Computed values

La₂NI₃ [C2/m, No. 12]
functional: r2SCAN + SOC
valence spin splitting: 0.00 meV
valence spin splitting coefficient α: 0.00 eV Å
conduction spin splitting: 0.00 meV
conduction spin splitting coefficient α: 0.00 eV Å

Ca₄PNSe [Cmcm, No. 63]
functional: r2SCAN + SOC
valence spin splitting: 0.00 meV
valence spin splitting coefficient α: 0.00 eV Å
conduction spin splitting: 0.00 meV
conduction spin splitting coefficient α: 0.00 eV Å

sodalite-type Na₄Ga₃Ge₃O₁₂Cl
functional: r2SCAN + SOC
valence spin splitting: 0.00 meV
conduction spin splitting: 0.00 meV

FrCaBiCl6 [P312]
functional: r2SCAN + SOC
valence spin splitting: 15 meV
conduction spin splitting: 200 meV

AgW2O2F9 [P2/c]
functional: r2SCAN + SOC
valence spin splitting: 0.00 meV
valence spin splitting coefficient α: 0.00 eV Å
conduction spin splitting: 0.00 meV
conduction spin splitting coefficient α: 0.00 eV Å

Na₂LiAgSe₂ [Ibam, No. 72]
functional: r2SCAN + SOC
valence spin splitting: 0.00 meV
valence spin splitting coefficient α: 0.00 eV Å
conduction spin splitting: 0.00 meV
conduction spin splitting coefficient α: 0.00 eV Å

C₁₅H₁₉ClO₃ [P-1, No. 2]
functional: r2SCAN + SOC
valence spin splitting: 0.00 meV
valence spin splitting coefficient α: 0.00 eV Å
conduction spin splitting: 0.00 meV
conduction spin splitting coefficient α: 0.00 eV Å

CsScGeS₄ [P2₁/m, No. 11]
functional: r2SCAN + SOC
valence spin splitting: 0.00 meV
valence spin splitting coefficient α: 0.00 eV Å
conduction spin splitting: 0.00 meV
conduction spin splitting coefficient α: 0.00 eV Å

TeOF₂ [Pnna, No. 52]
functional: r2SCAN + SOC
valence spin splitting: 0.00 meV
valence spin splitting coefficient α: 0.00 eV Å
conduction spin splitting: 0.00 meV
conduction spin splitting coefficient α: 0.00 eV Å

KSbO3 [R-3]
functional: r2SCAN + SOC
valence spin splitting: 0.00 meV
valence spin splitting coefficient α: 0.00 eV Å
conduction spin splitting: 0.00 meV
conduction spin splitting coefficient α: 0.00 eV Å

Pb₂TiO(AsO₄)₂ [P2₁/c, No. 14]
functional: r2SCAN + SOC
valence spin splitting: 0.00 meV
valence spin splitting coefficient α: 0.00 eV Å
conduction spin splitting: 0.00 meV
conduction spin splitting coefficient α: 0.00 eV Å

TlGaBr₄ [P2₁/c, No. 14]
functional: r2SCAN + SOC
valence spin splitting: 0.00 meV
valence spin splitting coefficient α: 0.00 eV Å
conduction spin splitting: 0.00 meV
conduction spin splitting coefficient α: 0.00 eV Å

CsSn₃Br₇ [C2/m, No. 12]
functional: r2SCAN + SOC
valence spin splitting: 0.00 meV
valence spin splitting coefficient α: 0.00 eV Å
conduction spin splitting: 0.00 meV
conduction spin splitting coefficient α: 0.00 eV Å

CeTh₃O₈ [Pm-3m, No. 221]
functional: r2SCAN + SOC
valence spin splitting: 0.00 meV
valence spin splitting coefficient α: 0.00 eV Å
conduction spin splitting: 0.00 meV
conduction spin splitting coefficient α: 0.00 eV Å

Cs8O3Cl2 [C2/m]
functional: r2SCAN + SOC
valence spin splitting: 0.00 meV
valence spin splitting coefficient α: 0.00 eV Å
conduction spin splitting: 0.00 meV
conduction spin splitting coefficient α: 0.00 eV Å

C10H8N2O3S [P-1]
functional: r2SCAN + SOC
valence spin splitting: 0.00 meV
valence spin splitting coefficient α: 0.00 eV Å
conduction spin splitting: 0.00 meV
conduction spin splitting coefficient α: 0.00 eV Å